Calculations on Sr2ScNbO6 [I4/m] with PBE yield a lattice constant a of 5.712 Å, a cell length c of 8.215 Å, a mass density of 5.070 g/cm³ and a mean nearest-neighbour distance of 2.136 Å.